When F atom loss from gaseous MoF$_{6}$ to form MoF$_{5}$ is calculated with r2SCAN-D4//ωB97X-D3(BJ) (remark: not checked against measurements), the bond cleavage energy at 0 K is 4.17 eV.
We ran PBE0-D3(BJ)//ωB97X-D3(BJ) on the gas-phase dissociation NbO(OH) → Nb(OH) + O (remark: not checked against measurements) and found that its bond cleavage energy at 0 K is 7.24 eV.
When the gas-phase dissociation SiClBr → SiBr + Cl is calculated with r2SCAN-D4//ωB97X-D3(BJ) (remark: not checked against measurements), the bond cleavage energy at 0 K is 4.38 eV.
When the gas-phase dissociation HfCl2(NH2) → HfCl2 + NH2 is calculated with PBE0-D3(BJ)//ωB97X-D3(BJ) (remark: not checked against measurements), the bond cleavage energy at 0 K is 4.57 eV.
When the gas-phase dissociation TaCl4(OAc) → TaCl3(OAc) + Cl is calculated with ωB97M-V//ωB97X-D3(BJ) (remark: not checked against measurements), the bond cleavage energy at 0 K is 3.77 eV.
When H atom loss from gaseous CH$_{3}$I to form CH$_{2}$I is calculated with r2SCAN-D4//ωB97X-D3(BJ) (remark: not checked against measurements), the bond cleavage energy at 0 K is 4.07 eV.
We ran ωB97M-V//ωB97X-D3(BJ) on the dissociation of gaseous P(CF$_{3}$)$_{2}$ into P(CF$_{3}$) and CF$_{3}$ (remark: not checked against measurements) and found that its bond cleavage energy at 0 K is 2.88 eV.
When the gas-phase dissociation IrMe3 → IrMe2 + CH3 is calculated with CCSD(T)//ωB97X-D3(BJ) (remark: not checked against measurements), the bond cleavage energy at 0 K is 2.70 eV.
We ran B2GP-PLYP-D3(BJ)//ωB97X-D3(BJ) on the gas-phase dissociation BCl2(dmae) → BCl2 + dmae (dmae: 2-dimethylaminoethoxo) (remark: not checked against measurements) and found that its bond cleavage energy at 0 K is 6.41 eV.
We ran PBE0-D3(BJ)//ωB97X-D3(BJ) on the gas-phase dissociation Zr(OH)2 → Zr(OH) + OH (remark: not checked against measurements; a ground state's spin is unsure) and found that its bond cleavage energy at 0 K is 5.50 eV.
When Br atom loss from gaseous IrBr(CO)$_{3}$ to form Ir(CO)$_{3}$ is calculated with PBE0-D3(BJ)//ωB97X-D3(BJ) (remark: not checked against measurements), the bond cleavage energy at 0 K is 3.47 eV.
When the dissociation of gaseous Fe(CO)$_{4}$(PH$_{3}$) into Fe(CO)$_{4}$ and PH$_{3}$ is calculated with ωB97M-V//ωB97X-D3(BJ) (remark: not checked against measurements; the double hybrid and the other functionals disagree; a ground state's spin is unsure), the bond cleavage energy at 0 K is 1.13 eV.
When the gas-phase dissociation acnac → CH3CCHC(O)CH3 + NMe (parent molecule: the neutral radical of the 4-methylamino-3-penten-2-onato ligand) is calculated with r2SCAN-D4//ωB97X-D3(BJ) (remark: not checked against measurements), the bond cleavage energy at 0 K is 3.86 eV.
We ran r2SCAN-D4//ωB97X-D3(BJ) on the gas-phase dissociation Co(CO)(NO)(PH3) → Co(CO)(NO) + PH3 (remark: not checked against measurements) and found that its bond cleavage energy at 0 K is 1.44 eV.
We ran r2SCAN-D4//ωB97X-D3(BJ) on the gas-phase dissociation BMe(OMe)2 → BMe(OMe) + OCH3 (remark: not checked against measurements) and found that its bond cleavage energy at 0 K is 5.38 eV.
When the gas-phase dissociation GaMe2I → GaMeI + CH3 is calculated with PBE0-D3(BJ)//ωB97X-D3(BJ) (remark: not checked against measurements), the bond cleavage energy at 0 K is 3.03 eV.
We ran r2SCAN-D4//ωB97X-D3(BJ) on F atom loss from gaseous MoHF$_{3}$ to form MoHF$_{2}$ (remark: not checked against measurements) and found that its bond cleavage energy at 0 K is 5.35 eV.
We ran PBE0-D3(BJ)//ωB97X-D3(BJ) on the dissociation of gaseous Ni(CO)$_{3}$(N$_{2}$) into Ni(CO)$_{3}$ and N$_{2}$ (remark: not checked against measurements) and found that its bond cleavage energy at 0 K is 0.28 eV.
When the gas-phase dissociation HfMeF2 → HfMeF + F is calculated with B2GP-PLYP-D3(BJ)//ωB97X-D3(BJ) (remark: not checked against measurements; the spin-orbit correction may lower a closed shell slightly too much), the bond cleavage energy at 0 K is 6.83 eV.
We ran B2GP-PLYP-D3(BJ)//ωB97X-D3(BJ) on the gas-phase dissociation POCl3 → POCl2 + Cl (remark: not checked against measurements) and found that its bond cleavage energy at 0 K is 3.59 eV.
We ran B2GP-PLYP-D3(BJ)//ωB97X-D3(BJ) on the gas-phase dissociation NbOBr → NbO + Br (remark: not checked against measurements) and found that its bond cleavage energy at 0 K is 3.93 eV.
When the gas-phase dissociation IrMeCl3 → IrMeCl2 + Cl is calculated with r2SCAN-D4//ωB97X-D3(BJ) (remark: not checked against measurements), the bond cleavage energy at 0 K is 2.56 eV.
We ran ωB97M-V//ωB97X-D3(BJ) on Cl atom loss from gaseous Zr(GeH$_{3}$)Cl$_{3}$ to form Zr(GeH$_{3}$)Cl$_{2}$ (remark: not checked against measurements) and found that its bond cleavage energy at 0 K is 5.07 eV.
We ran B2GP-PLYP-D3(BJ)//ωB97X-D3(BJ) on the gas-phase dissociation MgCp(SMe) → Mg(SMe) + Cp (remark: not checked against measurements) and found that its bond cleavage energy at 0 K is 3.56 eV.